Calculated properties

crystal, symmetry, method, result
SrLa2Te4, Cmcm, HSE06, calculated smallest valence-to-conduction band separation at the same k-point 1.60 eV; calculated energy gap including spin-orbit interaction 1.10 eV; calculated lowest direct energy gap with spin–orbit effects 1.48 eV
C9H19B10N, P-1, HSE06, calculated smallest valence-to-conduction band separation at the same k-point 5.19 eV; calculated energy gap including spin-orbit interaction 5.11 eV